Simulation summary

| Crystal | Symmetry | System | Functional | Remark | Defect formation energy [eV] |
|---|---|---|---|---|---|
| Y9Al3N2 | P-3m1 | neutral Al vacancy (site 2 of 2), 28-atom cell, from the pure elements | DFT-LDA | doubtful: it includes the strain energy of another functional's geometry | 3.19 |
| Ge4Si3C3 | Cm | neutral vacancy on the germanium sublattice (next to 1 C), 30-site supercell, all Δμ = 0 relative to the elemental phases | r2SCAN meta-GGA | doubtful: the cell's symmetry or starting geometry may have kept it from a lower structure | 0.51 |
| AuSbOS | P21 | neutral S vacancy (3-fold site), 32-atom cell, from the pure elements | TM | doubtful: it includes the strain energy of another functional's geometry | 0.81 |
| SrRhGa3 | I4mm | neutral Ga vacancy (5-fold site), 25-atom cell, from the pure elements | DFT-LDA | doubtful: it includes the strain energy of another functional's geometry | 1.70 |